Au3TaTe4 in P-43m; HSE; calculated band gap: 1.75 eV
Hf14Zr2C9 in R-3m; r²SCAN; calculated band gap: 0.00 eV
rhombohedral As2Te3, start: HSE06; GW (G0W0@HSE06); calculated band gap: 0.34 eV [experiment: As2Te3 (amorphous): optical gap = 0.83 eV (298 K, from (αħω)^1/2 extrapolation)]
Tl2SeO3 in P-3m1; DD-RSH-CAM with spin-orbit coupling; calculated band gap: 3.74 eV
RuP4 in C2/c; HSE; calculated band gap: 1.51 eV [experiment: RuP4 (r, CdP4 type, P21/c): band gap = 0.38 eV (powder, 300 to 500 K, thermal gap, twice the resistivity activation energy, resistivity vs temperature)]
Cu3Ti2Ta2O12 in Pn-3; r2SCANh; calculated band gap: 2.65 eV
Ag2ZnSnO4 in P2/c; HSE; calculated band gap: 1.67 eV
Ti2Nb3Co4CuGe5 in Pnma; r²SCAN; calculated band gap: 0.00 eV
AlSBr in Pna21; HSE06+D3; calculated band gap: 4.76 eV
BaPtO3 in Pnma; HSE; calculated band gap: 3.80 eV
(OF2)(PF5) in P-1; HSE; calculated band gap: 6.20 eV
Bi2CdO4 in P42/mbc; HSE; calculated band gap: 3.81 eV
Bi4CuSnIr7Se11 in R3; HSE; calculated band gap: 1.01 eV
zinc-blende MgSe in F-43m; HSE; calculated band gap: 3.60 eV [experiment: band gap = 4.05 eV (zinc blende, 300 K)]
Ag6Mg3Ge4O12 in C2/m; r²SCAN; calculated band gap: 0.00 eV
Ra2HfO4 in Pbam; HSE; calculated band gap: 4.00 eV